Calculated properties

Calculations on Cs<sub>2</sub>KScSb<sub>2</sub> [Ibam, #72] with r2SCAN+rVV10 yield a nearest neighbours (Sc–Sb) of 2.90 Å, a nearest neighbours (K–Sb) of 3.46 Å and a nearest neighbours (Cs–Sb) of 3.89 Å.